DFT results

DFT (r2SCAN) run on LiBi2SbO6 (P2_1/c) (remark: without LO-TO splitting) finished: maximum zone-center phonon frequency (no LO-TO splitting) = 637 cm-1
r2SCAN+rVV10 run on NaLi3S2 (P4/nmm) finished: ρ_calc = 1.84 g/cc, formation energy ΔE_cp relative to the most competing phases = 2 meV per atom, cohesive energy (E_coh) = 3.48 eV atom⁻¹